Within optB88-vdW, the indium tin selenide In₂SnSe₄ in C2/m is found to have a volume of 28.7 Å³/atom.